When Zr2CuAl (P4/mmm) is calculated with SevenNet-l3i5 (machine-learned potential), the elastic stiffness constant C44 is 52.82 GPa, the polycrystalline Poisson's ratio ν (Hill average) is 0.364, the speed of sound (longitudinal, polycrystalline) is 4.859 km s⁻¹, the transverse wave speed cT in a polycrystalline solid is 2.244 km s⁻¹ and the Debye temperature from elastic constants is 284.5 K.
When AgMg5 (I4/mcm) is calculated with PET-MAD-S 1.6 (machine-learned potential), the elastic stiffness constant C44 is 18.56 GPa and the polycrystalline Poisson's ratio ν (Hill average) is 0.398.
When LiRu5Hf4 (P4/mmm, tetragonal) (lattice fixed to that of Hf4Ru5Zn) is calculated with GGA-PBEsol, the elastic stiffness constant C44 is 51.85 GPa, the polycrystalline Poisson's ratio ν (Hill average) is 0.310, the speed of sound (longitudinal, polycrystalline) is 4.646 km s⁻¹, the transverse wave speed cT in a polycrystalline solid is 2.438 km s⁻¹ and the Debye temperature from elastic constants is 323.1 K.
When AlAgNiTa (F-43m, cubic) is calculated with HSE12, the elastic stiffness constant C44 is 87.86 GPa and the polycrystalline Poisson's ratio ν (Hill average) is 0.372.
We ran r²SCAN on Ag3La3Si2Ge (P-62m, hexagonal) and found that its elastic stiffness constant C44 is 50.95 GPa, its polycrystalline Poisson's ratio ν (Hill average) is 0.283, its speed of sound (longitudinal, polycrystalline) is 4.224 km s⁻¹, its transverse wave speed cT in a polycrystalline solid is 2.323 km s⁻¹ and its Debye temperature from elastic constants is 270.3 K.
When Mo6HfP4 (P-6m2, hexagonal) is calculated with MACE-MPA-0 (machine-learned potential), the elastic stiffness constant C44 is 93.75 GPa, the polycrystalline Poisson's ratio ν (Hill average) is 0.349, the speed of sound (longitudinal, polycrystalline) is 5.568 km s⁻¹, the transverse wave speed cT in a polycrystalline solid is 2.681 km s⁻¹ and the Debye temperature from elastic constants is 367.7 K.
We ran PET-OMat-S (machine-learned potential) on GaNi6Mn (P-6m2, hexagonal) and found that its elastic stiffness constant C44 is 55.24 GPa, its polycrystalline Poisson's ratio ν (Hill average) is 0.315, its speed of sound (longitudinal, polycrystalline) is 5.422 km s⁻¹, its transverse wave speed cT in a polycrystalline solid is 2.817 km s⁻¹ and its Debye temperature from elastic constants is 417.7 K.
We ran PET-OMat-S (machine-learned potential) on Ga2CuAu4Mn (P4/mmm, tetragonal) (remark: not the ground state) and found that its elastic stiffness constant C44 is 37.35 GPa, its polycrystalline Poisson's ratio ν (Hill average) is 0.438, its speed of sound (longitudinal, polycrystalline) is 3.095 km s⁻¹, its transverse wave speed cT in a polycrystalline solid is 1.028 km s⁻¹ and its Debye temperature from elastic constants is 137.3 K.
When Al5Cu2Ni2Pt (P4mm, tetragonal) is calculated with PET-OMat-S (machine-learned potential), the elastic stiffness constant C44 is 86.54 GPa, the polycrystalline Poisson's ratio ν (Hill average) is 0.384, the speed of sound (longitudinal, polycrystalline) is 5.096 km s⁻¹, the transverse wave speed cT in a polycrystalline solid is 2.211 km s⁻¹ and the Debye temperature from elastic constants is 315.8 K.
We ran SevenNet-0 (machine-learned potential) on GaScB2O6 (R-3, rhombohedral) and found that its elastic stiffness constant C44 is 67.83 GPa, its polycrystalline Poisson's ratio ν (Hill average) is 0.288, its speed of sound (longitudinal, polycrystalline) is 8.168 km s⁻¹, its transverse wave speed cT in a polycrystalline solid is 4.460 km s⁻¹ and its Debye temperature from elastic constants is 697.3 K.
We ran PET-OMat-S (machine-learned potential) on MnBeO2 (I-42d, tetragonal) (lattice fixed to that of BeCdO2) and found that its elastic stiffness constant C44 is 78.97 GPa, its polycrystalline Poisson's ratio ν (Hill average) is 0.270, its speed of sound (longitudinal, polycrystalline) is 6.753 km s⁻¹, its transverse wave speed cT in a polycrystalline solid is 3.790 km s⁻¹ and its Debye temperature from elastic constants is 568.3 K.
When Ti3NbP2 (I4mm, tetragonal) is calculated with r²SCAN, the elastic stiffness constant C44 is 93.75 GPa, the polycrystalline Poisson's ratio ν (Hill average) is 0.269, the speed of sound (longitudinal, polycrystalline) is 7.357 km s⁻¹, the transverse wave speed cT in a polycrystalline solid is 4.138 km s⁻¹ and the Debye temperature from elastic constants is 557.5 K.
We ran MACE-MPA-0 (machine-learned potential) on Rh2Al2Si (P-3m1) (on the lattice of Co2Al2Si) and found that its elastic stiffness constant C44 is 114.2 GPa, its polycrystalline Poisson's ratio ν (Hill average) is 0.370, its speed of sound (longitudinal, polycrystalline) is 8.088 km s⁻¹, its transverse wave speed cT in a polycrystalline solid is 3.668 km s⁻¹ and its Debye temperature from elastic constants is 524.0 K.
We ran MACE-MPA-0 (machine-learned potential) on Ta2HfSi2 (P4/mbm, tetragonal) and found that its elastic stiffness constant C44 is 148.1 GPa, its polycrystalline Poisson's ratio ν (Hill average) is 0.240, its speed of sound (longitudinal, polycrystalline) is 5.252 km s⁻¹, its transverse wave speed cT in a polycrystalline solid is 3.071 km s⁻¹ and its Debye temperature from elastic constants is 400.9 K.
We ran MACE-MPA-0 (machine-learned potential) on HfZr2NbO8 (I4/mmm) and found that its elastic stiffness constant C44 is 46.10 GPa, its polycrystalline Poisson's ratio ν (Hill average) is 0.333, its speed of sound (longitudinal, polycrystalline) is 7.112 km s⁻¹, its transverse wave speed cT in a polycrystalline solid is 3.561 km s⁻¹ and its Debye temperature from elastic constants is 533.6 K.
When Ba2Au3Pb4As (P-4m2) is calculated with r²SCAN, the elastic stiffness constant C44 is 13.15 GPa, the polycrystalline Poisson's ratio ν (Hill average) is 0.397, the speed of sound (longitudinal, polycrystalline) is 2.547 km s⁻¹, the transverse wave speed cT in a polycrystalline solid is 1.054 km s⁻¹ and the Debye temperature from elastic constants is 115.5 K.